Simulation summary

We ran PBEsol on Mg2Cd2ZnS5 (space group Imm2) and found that its K0 is 63 GPa.